First-principles data

Calculations on the reaction Sn(OH)* + F* + H2O(g) → Sn(OH)2* + HF(g) at a top Sn atom (originally bonded to 6 F) on (001) facet of SnF4 (1.65 nm² surface cell) with HSE06-D3(BJ)//r2SCAN+rVV10 (remark: not checked against measurements) yield an energy change on ligand uptake of -0.11 eV.
Calculations on the reaction ZrBr2* + F* + HBr(g) → ZrBr3* + HF(g) at a top Zr atom (originally bonded to 6 F) on amorphous ZrF4 (1.39 nm² cell) with rev-vdW-DF2//r2SCAN+rVV10 (remark: not checked against measurements; a state may be metastable; one site of one small amorphous model) yield an energy change on ligand uptake of 0.81 eV.
With r2SCAN+rVV10, we obtain for the reaction Al* + F* + HBr(g) → AlBr* + HF(g) at a top Al atom (originally bonded to 5 F) on α-AlF3(11-20) (1.39 nm² cell) (remark: not checked against measurements) an energy change on ligand uptake of 0.27 eV.
With HSE06-D3(BJ)//r2SCAN+rVV10, we obtain for the reaction Zr(hfac)* + F* + Hhfac(g) → Zr(hfac)2* + HF(g) at a top Zr atom (originally bonded to 6 F; already out on the surface, 6.4 Å from its lattice site) on fluorinated (-111)-oriented slab of monoclinic ZrO2 with 18.0 × 10¹⁴ fluorine atoms per cm² (restructured surface, 1.33 nm² supercell) (remark: not checked against measurements; crowded by its periodic images; the last uptake includes an O atom's return to its site; the surface has many rebuilt forms, and lower ones may exist; the surface is metastable, as it has a lower form) an energy change on ligand uptake of -0.83 eV.
Calculations on the reaction Sr* + F* + CF3COOH(g) → Sr(CF3COO)* + HF(g) at a top Sr atom (originally bonded to 7 F) on (111) facet of SrF2 (1.29 nm² surface cell) with r2SCAN+rVV10 (remark: not checked against measurements) yield an energy change on ligand uptake of -0.14 eV.
Calculations on the reaction Hf(acac)3* + F* + Sn(acac)2(g) → Hf(acac)4* + SnF(acac)(g) at a top Hf atom (originally bonded to 6 F) on amorphous-phase HfOF2 (1.39 nm² surface cell) with r2SCAN+rVV10 (remark: not checked against measurements; a state may be metastable; crowded by its periodic images; one site of one small amorphous model) yield an energy change on ligand uptake of 0.45 eV.
With RPBE//r2SCAN+rVV10, we obtain for the reaction Sc(NH2)2* + F* + NH3(g) → Sc(NH2)3* + HF(g) at a top Sc atom (originally bonded to 5 F) on 5-fold site on the ScF3(100) surface (1.62 nm² surface cell) (remark: not checked against measurements; a state may be metastable; includes a rearrangement of the surface) an energy change on ligand uptake of 1.72 eV.
Calculations on the reaction Y* + F* + Hacac(g) → Y(acac)* + HF(g) at the added Y atom (originally bonded to 6 F) on YF3(010) with an extra YF3 formula unit (1.66 nm² surface cell) with rev-vdW-DF2//r2SCAN+rVV10 (remark: not checked against measurements) yield an energy change on ligand uptake of -0.33 eV.